## ZrHf₄Co in P4/mmm, tetragonal, +1.2% uniaxial strain along [001]
SevenNet-l3i5 (machine-learned potential) results
energy relative to the unstrained cell: 0.514 meV/atom
uniaxial stress, positive in tension: 0.668 GPa

## α-MoB₂ in P6/mmm, hexagonal, +0.5% uniaxial strain along [1-100]
PET-OMAD-S (machine-learned potential) results
energy relative to the unstrained cell: 0.278 meV/atom
uniaxial stress, positive in tension: 2.177 GPa

## Mg₄Zn₃CdSe₈ in C2, monoclinic, +3% uniaxial strain along [001]
MACE-MPA-0 (machine-learned potential) results
energy relative to the unstrained cell: 3.611 meV/atom
uniaxial stress, positive in tension: 1.464 GPa

## MoIrNi in P2₁/m, monoclinic, -0.5% biaxial strain in the (001) plane
SevenNet-l3i5 (machine-learned potential) results
remark: doubtful: it relaxed to a cell whose proportions differ from the given one's by over 8%
energy relative to the unstrained cell: 0.287 meV/atom
mean in-plane stress, positive in tension: -0.734 GPa

## Pt₆Ag₂Zn in Fmmm, orthorhombic, +3.6% biaxial strain in the (001) plane
PET-OMAD-S (machine-learned potential) results
energy relative to the unstrained cell: 24.30 meV/atom
mean in-plane stress, positive in tension: 6.158 GPa

## CoPt₂Ni₈ in C2/m, monoclinic, -1% biaxial strain in the (010) plane
PET-OMat-S (machine-learned potential) results
energy relative to the unstrained cell: 1.797 meV/atom
mean in-plane stress, positive in tension: -2.511 GPa

## Cu₂CdSiSe₂Te₂ in Fmm2, orthorhombic, -2.25% biaxial strain in the (100) plane
PET-OMAD-S (machine-learned potential) results
energy relative to the unstrained cell: 7.418 meV/atom
mean in-plane stress, positive in tension: -2.160 GPa

## K₂LiAg₃V₂O₈ in P4̄, tetragonal, -2% biaxial strain in the (001) plane
GGA-PBEsol results
energy relative to the unstrained cell: 1.654 meV/atom
mean in-plane stress, positive in tension: -0.937 GPa

## epsilon-Ti₂N in P4₂/mnm, tetragonal, +2.4% biaxial strain in the (100) plane, other dimensions held
HSE results
energy relative to the unstrained cell: 22.08 meV/atom
mean in-plane stress, positive in tension: 11.59 GPa

## PtAg3Cu4 in Pmm2, +0.75% biaxial strain in the (010) plane
SevenNet-0 (machine-learned potential) results
energy relative to the unstrained cell: 0.513 meV/atom
mean in-plane stress, positive in tension: 0.733 GPa

## Fe₃CoNi₈ in Cmmm, orthorhombic, +1.5% biaxial strain in the (001) plane
PET-OMat-S (machine-learned potential) results
energy relative to the unstrained cell: 3.693 meV/atom
mean in-plane stress, positive in tension: 3.428 GPa

## Ag2AsOF5 in Imm2, -1% biaxial strain in the (001) plane
SevenNet-l3i5 (machine-learned potential) results
energy relative to the unstrained cell: 0.741 meV/atom
mean in-plane stress, positive in tension: -0.651 GPa

## Co₃Ni in P6̄m2, hexagonal, +1% biaxial strain in the (0001) plane, other dimensions held
MEAM (force field) results
energy relative to the unstrained cell: 3.197 meV/atom
mean in-plane stress, positive in tension: 4.520 GPa

## Ba₂HgAs₂ in Cmc2₁, orthorhombic, -2.4% biaxial strain in the (001) plane
GGA-PBEsol results
energy relative to the unstrained cell: 8.543 meV/atom
mean in-plane stress, positive in tension: -1.817 GPa

## SrRh₄P₃ in P4/mmm, tetragonal, +1.2% shear strain between [110] and [001]
MACE-MPA-0 (machine-learned potential) results
energy relative to the unstrained cell: 0.136 meV/atom
shear stress: 0.212 GPa

## MoGe₂ in P6₂22, hexagonal, +1.5% biaxial strain in the (0001) plane, other dimensions held
GGA-PBEsol results
energy relative to the unstrained cell: 7.863 meV/atom
mean in-plane stress, positive in tension: 5.428 GPa

## Na₆AsPS₈ in Pm, monoclinic, +2% uniaxial strain along [001], other dimensions held
GGA-PBEsol results
energy relative to the unstrained cell: 0.649 meV/atom
uniaxial stress, positive in tension: 0.647 GPa

## Ga₆P₂AsSb₃ in P3m1, trigonal, +2% biaxial strain in the (0001) plane, other dimensions held
LDA results
energy relative to the unstrained cell: 9.164 meV/atom
mean in-plane stress, positive in tension: 3.013 GPa

## Tl3AsS3 in R3m, +1.6% biaxial strain in the (0001) plane
vdW-DF-cx results
energy relative to the unstrained cell: 1.535 meV/atom
mean in-plane stress, positive in tension: 0.568 GPa

## Ni₂In₃ in P3̄m1, trigonal, -2.4% uniaxial strain along [0001]
CHGNet 0.3.0 (machine-learned potential) results
energy relative to the unstrained cell: 3.244 meV/atom
uniaxial stress, positive in tension: -2.389 GPa

## Cd₂Sn₂PSb₃ in C2, monoclinic, +1.2% biaxial strain in the (001) plane
GGA-PBEsol results
energy relative to the unstrained cell: 1.869 meV/atom
mean in-plane stress, positive in tension: 0.811 GPa

## Ag2SiO3 in P212121, +1.5% biaxial strain in the (001) plane, other dimensions held
SevenNet-l3i5 (machine-learned potential) results
energy relative to the unstrained cell: 3.246 meV/atom
mean in-plane stress, positive in tension: 2.320 GPa

## MgAgAs-type TiPtGe, -0.75% uniaxial strain along [110]
PET-MAD-S 1.6 (machine-learned potential) results
energy relative to the unstrained cell: 0.577 meV/atom
uniaxial stress, positive in tension: -1.391 GPa

## MoFe₂Pt₃ in P4/mmm, tetragonal, -2.4% biaxial strain in the (001) plane
MACE-MPA-0 (machine-learned potential) results
energy relative to the unstrained cell: 22.66 meV/atom
mean in-plane stress, positive in tension: -10.97 GPa